Calculated properties

Crystal, Space group, System, Theory, Remark, Result
Co2PtAl, Pmmm, "(110) surface, 6.4 Å film", PBEsol, -, electronic DOS in a window of about ±0.2 eV centered on the Fermi energy 1.286 states/eV per atom; spin polarisation in the vicinity of the Fermi level -63.83 %; maximum atom-resolved spin moment 1.440 μ_B
CoNi3Pd4, R-3m, "neutral Pd-on-Co antisite, 32-atom cell, from the pure elements", SevenNet-l3i5 (machine-learned potential), -, defect formation energy -0.35 eV
SnTi₂ZrTe₈, "P2/m, monoclinic", -, r2SCAN+rVV10, -, electronic DOS in a window of about ±0.4 eV centered on the Fermi energy 0.431 states/eV per atom
ZnSiO3, Imm2, "N substituting for O (site 3 of 4), 1 in 30", LDA, doubtful: it includes the strain energy of another functional's geometry, substitution energy 4.49 eV